Formula, Symmetry, Case, Theory, Remark, Surface formation energy [J/m²]
HfZr, "P-6m2, No. 187", "(11-20) slab, 4.8 Å thick layer", PBEsol, doubtful: it includes the strain energy of another functional's geometry, 1.91
RhCuAl4, I422, "(100) surface, 6.0 Å film", PBEsol, doubtful: it includes the strain energy of another functional's geometry, 1.71
TiRuO4, Cmmm, "(010) surface, 13.3 Å film", SevenNet-0 (machine-learned potential), -, 0.58
CoAgAl, "I4mm, No. 107", "(1 0 0) slab, 5.8 Å thick layer", MACE-MPA-0 (machine-learned potential), -, 1.43
HfTiN, "Pmn2_1, No. 31", "(1 0 0) slab, 6.2 Å thick layer", SevenNet-l3i5 (machine-learned potential), -, 1.58
CdSnO3, Pnma, "(001) surface, 11.1 Å film", SevenNet-0 (machine-learned potential), -, 1.05
rhombohedral Sb, R-3m, "(11-20) surface, 6.6 Å film", optB88-vdW, doubtful: it includes the strain energy of another functional's geometry, 0.56
Co2CrSi, "Fm-3m, No. 225", "(1 1 0) slab, 6.0 Å thick layer", BLYP, doubtful: it includes the strain energy of another functional's geometry, 1.62